Calculated properties

compound & space group & case & method & average Fermi velocity [10⁵ m/s] & G_Hill [GPa] & VRH Young's modulus [GPa] & elastic modulus C11 [GPa] & elastic modulus C12 [GPa] & elastic modulus C44 [GPa] \\
\hline
Ti2CrPt & Fm-3m & using the Ti2MoPt cell parameters & GGA-PBEsol & 2.650 & 63.52 & 168.2 & 288.0 & 94.71 & 47.67 \\